{"formula": "baddeleyite (ZrO2)", "case": "Ti on the Zr site adjacent to an O vacancy defect, charge +1, spin 1/2, on the O site with 3 Zr at a mean 2.09 Å, about C1 symmetry, nucleus: O with 2 Zr at 2.00 to 2.12 Å and 1 Ti at 2.11 Å, 2.11 Å from the atom with the most spin", "xc": "HSE06", "remark": "the sign means little, as η is near 1", "electric quadrupole interaction constant eQV_zz/h of O-17 [MHz]": 1.82, "EFG asymmetry parameter η": 0.96}
{"formula": "monoclinic HfO2", "sg": "P21/c", "case": "S on O's site next to Si on Hf's site, charge -1, spin 1/2, on the O site with 4 Hf at a mean 2.20 Å, about C1 symmetry, nucleus: O with 3 Hf at 2.08 to 2.15 Å, 2.72 Å from the atom with the most spin", "xc": "r2SCAN on HSE06 geometries", "remark": "this charge is never the stable one", "electric quadrupole interaction constant eQV_zz/h of O-17 [MHz]": 0.82, "N↑ − N↓ in the atom's Voronoi cell [electrons]": 0.041}
{"formula": "corundum (Al2O3)", "case": "La on the Al site adjacent to Si on the Al site, charge 0, spin 1/2, about C1 symmetry, nucleus: O with 1 Si at 1.71 Å, 2 Al at 1.83 to 1.93 Å and 1 La at 2.55 Å, 1.71 Å from the atom with the most spin", "xc": "r2SCAN on HSE06 geometries", "remark": "this charge is never the stable one; the sign means little, as η is near 1", "electric quadrupole interaction constant eQV_zz/h of O-17 [MHz]": -3.58}
{"formula": "HfSiO4", "sg": "I41/amd, #141", "case": "Ti on the Hf site adjacent to a Si vacancy defect, charge -1, spin 1/2, about C2v symmetry, nucleus: O with 1 O at 1.31 Å and 2 Hf at 2.14 to 2.81 Å, with the most spin, mean of 2 alike", "xc": "HSE06", "remark": "the sign means little, as η is near 1", "electric quadrupole interaction constant eQV_zz/h of O-17 [MHz]": -13.9, "EFG asymmetry parameter η": 0.90}
{"formula": "HfZrO4 (hafnium zirconium oxide)", "sg": "Pc, #7", "case": "Sr on the Hf site adjacent to an interstitial H atom, polar orthorhombic phase, Hf and Zr in alternate (001) planes, charge 0, spin 1/2, about C1 symmetry, nucleus: O with 1 O at 2.08 Å, 2 Zr at 2.21 to 2.31 Å and 2 Hf at 2.23 to 2.24 Å, 2.08 Å from the atom with the most spin", "xc": "r2SCAN on HSE06 geometries", "remark": "this charge is never the stable one", "electric quadrupole interaction constant eQV_zz/h of O-17 [MHz]": -5.25, "N↑ − N↓ in the atom's Voronoi cell [electrons]": 0.354}
{"formula": "hexagonal La2O3", "sg": "P-3m1", "case": "vacancy of O next to interstitial H, charge -3, spin 1, on the O site with 4 La at a mean 2.39 Å, about C3v symmetry, nucleus: O with 4 La at 2.34 to 2.43 Å, 2.39 Å from the atom with the most spin, mean of 6 alike", "xc": "r2SCAN on HSE06 geometries", "remark": "not fully relaxed", "electric quadrupole interaction constant eQV_zz/h of O-17 [MHz]": 0.64, "N↑ − N↓ in the atom's Voronoi cell [electrons]": 0.045}
{"formula": "rutile GeO2", "sg": "P42/mnm, #136", "case": "Si on the Ge site adjacent to a Ge vacancy defect, charge -2, spin 1, about C1 symmetry, nucleus: O with 2 Ge at 1.77 to 1.78 Å, 2.91 Å from the atom with the most spin", "xc": "r2SCAN on HSE06 geometries", "remark": "the sign means little, as η is near 1", "electric quadrupole interaction constant eQV_zz/h of O-17 [MHz]": -6.49}
{"formula": "tetragonal SrTiO3", "case": "Na on the Sr site adjacent to Na on the Sr site, charge -1, spin 1/2, about C1 symmetry, nucleus: O with 2 Ti at 2.07 Å and 2 Sr at 2.75 to 2.79 Å, with the most spin", "xc": "r2SCAN on HSE06 geometries", "remark": "this charge is never the stable one; some of the distortion may be the host's own", "electric quadrupole interaction constant eQV_zz/h of O-17 [MHz]": -9.56, "N↑ − N↓ in the atom's Voronoi cell [electrons]": 0.576}